Calculations on a Zn atom (bonded to 3 O; to 4 O without the defect; 1.87 Å from the defect) at an O vacancy (charge 0; the missing O was bonded to 1 Ga and 3 Zn; nearest metals Ga at 1.6 Å, Zn at 1.6 Å, Zn at 1.9 Å, Zn at 2.5 Å and Zn at 3.3 Å) in amorphous InGaZnO_x (In/Ga/Zn molar ratio 1/3/6) with r2SCAN meta-GGA (remark: not checked against measurements; a learned potential made the glass; with the core hole its sign may differ) yield an initial-state ΔBE(Zn 1s) vs. the Zn mean in the defect-free film of 0.67 eV and a change in the atom's initial-state Zn 1s binding energy on introducing the defect of 0.78 eV.

Calculations on a Zn atom (neighbours O at 1.91, 2.02, 2.06, 2.19 and 2.41 Å; nearest metal Ga at 2.79 Å) in amorphous InGaZnO4 with a low mass density of 5.53 g cm⁻³ (non-defective cell, melt-quench realization 1) with r2SCAN meta-GGA (remark: not checked against measurements; a learned potential made the glass) yield an initial-state ΔBE(Zn 1s) vs. the Zn mean in the defect-free film of 0.11 eV.

With r2SCAN meta-GGA, we obtain for a Zn atom (bonded to 5 O; 3.78 Å from the defect) at an O vacancy (charge +2; the missing O was bonded to 3 In and 2 Zn; nearest metals Zn at 2.2 Å, In at 2.4 Å, In at 2.4 Å, Zn at 2.4 Å and In at 2.6 Å) in amorphous InZnO_x (In/Zn = 1/2) (remark: not checked against measurements; a learned potential made the glass; without the cell's charged background, about 0.2 eV higher per unit of positive charge; with the core hole its sign may differ) an initial-state ΔBE(Zn 1s) vs. the Zn mean in the defect-free film of -0.07 eV and a change in the atom's initial-state Zn 1s binding energy on introducing the defect of 0.35 eV.

With r2SCAN meta-GGA, we obtain for a Zn atom (bonded to 5 O; to 4 O without the defect; 3.13 Å from the defect) at interstitial H (charge -1; as H on metal; nearest metals Zn at 1.7 Å, Ga at 1.7 Å, Zn at 3.1 Å, Ga at 3.2 Å and Zn at 3.2 Å) in amorphous GaZnO_x (Ga/Zn = 5/1) (remark: not checked against measurements; a learned potential made the glass; usually not the lowest form at this charge; includes a lasting rearrangement of the glass; without the cell's charged background, about 0.2 eV higher per unit of positive charge; with the core hole its sign may differ) an initial-state ΔBE(Zn 1s) vs. the Zn mean in the defect-free film of -0.45 eV and a change in the atom's initial-state Zn 1s binding energy on introducing the defect of -0.56 eV.

Calculations on a Zn atom (bonded to 4 O; 3.87 Å from the defect) at an O vacancy holding one H (charge +1; as H on metal; the missing O was bonded to 2 In and 2 Zn; nearest metals Zn at 1.8 Å, Zn at 2.3 Å, In at 2.5 Å, In at 2.6 Å and Zn at 2.8 Å) in amorphous InZnO_x (In/Zn = 1/3) with r2SCAN meta-GGA (remark: not checked against measurements; a learned potential made the glass; without the cell's charged background, about 0.2 eV higher per unit of positive charge; with the core hole its sign may differ) yield an initial-state ΔBE(Zn 1s) vs. the Zn mean in the defect-free film of 0.02 eV and a change in the atom's initial-state Zn 1s binding energy on introducing the defect of -0.02 eV.

Calculations on a Zn atom (bonded to 4 O; 3.52 Å from the defect) at an O vacancy (charge 0; the missing O was bonded to 4 Zn; nearest metals Zn at 1.5 Å, Zn at 1.7 Å, Zn at 2.0 Å, Zn at 2.1 Å and Zn at 2.8 Å) in amorphous GaZnO_x (Ga/Zn = 1/5) with r2SCAN meta-GGA (remark: not checked against measurements; a learned potential made the glass; with the core hole its sign may differ) yield an initial-state ΔBE(Zn 1s) vs. the Zn mean in the defect-free film of -0.07 eV and a change in the atom's initial-state Zn 1s binding energy on introducing the defect of 0.01 eV.

Calculations on a Zn atom (bonded to 4 O; 3.25 Å from the defect) at an O vacancy holding two H (charge +2; as one H on metal and a hydroxyl; the missing O was bonded to 2 In and 1 Zn; nearest metals In at 2.0 Å, In at 2.1 Å, Zn at 2.3 Å, In at 3.2 Å and Zn at 3.3 Å) in amorphous InGaZnO_x (In/Ga/Zn molar ratio 5/1/3) with r2SCAN meta-GGA (remark: not checked against measurements; a learned potential made the glass; without the cell's charged background, about 0.2 eV higher per unit of positive charge; with the core hole its sign may differ) yield an initial-state ΔBE(Zn 1s) vs. the Zn mean in the defect-free film of 0.14 eV and a change in the atom's initial-state Zn 1s binding energy on introducing the defect of -0.05 eV.

Calculations on a Zn atom (bonded to 3 O and 1 H; to 4 O without the defect; 1.73 Å from the defect) at an O vacancy holding one H (charge -1; as H on metal; the missing O was bonded to 1 Ga and 3 Zn; nearest metals Ga at 1.5 Å, Zn at 1.7 Å, Zn at 1.8 Å, Zn at 2.0 Å and Ga at 3.3 Å) in amorphous GaZnO_x (Ga/Zn = 1/1) with r2SCAN meta-GGA (remark: not checked against measurements; a learned potential made the glass; metals trap two of the electrons, and in HSE06 such forms are almost never as stable as charge +1; without the cell's charged background, about 0.2 eV higher per unit of positive charge; with the core hole its sign may differ) yield an initial-state ΔBE(Zn 1s) vs. the Zn mean in the defect-free film of 0.40 eV and a change in the atom's initial-state Zn 1s binding energy on introducing the defect of 0.73 eV.